When monoclinic NaCrP<sub>2</sub>S<sub>6</sub> [P2<sub>1</sub>/c] is calculated with r²SCAN, the elastic constant (C46) is -1.1 GPa.